DFT results

Crystal & Symmetry & Theory & Remark & Result \\
\hline
BiCl5O20Rb2 & P-1 & r2SCAN & - & pressure coefficient of the band gap dE_g/dP 72.9 meV/GPa; calculated band-gap deformation potential dE_g/d ln V -1.08 eV; calculated volume deformation potential of the minimum direct band gap -1.07 eV; bulk modulus (K) 14.8 GPa \\
HfMo5 & Cmmm & r2SCAN & - & calculated band gap E_g 0.00 eV \\
F6KTl2V & P21/c & r2SCAN+U & - & electron band mass 44.00 m₀ \\
Ca2Cu3Ga4Ir & P-4m2 & r2SCAN & - & bare Drude plasma energy 4.95 eV; lowest of the three principal unscreened plasma energies 2.58 eV; ħω of the lowest plasmon 13.98 eV; localised surface plasmon Q factor (−ε_1/ε_2) for 633 nm light 1.0; solar absorptance of an opaque sample 30 %; VLT (10 nm film) 33 % \\
CoLa3Ni & C2/m & r2SCAN & - & La-5d N(E_F) per eV per La atom 0.82; La-4f N(E_F) per eV per La atom 0.081; Co-3d N(E_F) per eV per Co atom 0.52; Ni-3d N(E_F) per eV per Ni atom 0.29 \\
La5O15Ti4 & P21/c & r2SCAN+U & - & electron effective mass along b 4.0 m₀; electron effective mass along the a axis 6.0 m₀ \\
BaBiCu2Sb & P4/nmm & r2SCAN+rVV10 & - & mean Bader basin volume V_Bader of Ba 26.3 Å³; mean Bader basin volume V_Bader of Cu 17.0 Å³; mean Bader basin volume V_Bader of Bi 30.2 Å³; mean Bader basin volume V_Bader of Sb 30.4 Å³ \\
CGaN5Sr4 & P21/c & HSE06 & - & calculated lowest direct bandgap 2.57 eV; calculated E_g (with SOC) 2.56 eV \\
HfFeAl2 & Pnma & r2SCAN & - & avg. Bader charge (Hf) 1.35 e; avg. Bader charge (Fe) -3.12 e; avg. Bader charge (Al) 0.88 e \\
CuNiPd & I4mm & r2SCAN & - & NN Ni–Cu separation 2.47 Å; NN Ni–Pd separation 2.59 Å \\
AgMgZn & P-6m2 & r2SCAN & - & g(E_F) 0.26 per eV per atom \\
Pr2NiO4 & Cmce & HSE06 & 4f moments left out & size of the largest magnetic moment inside any nickel atomic sphere 1.63 μ_B \\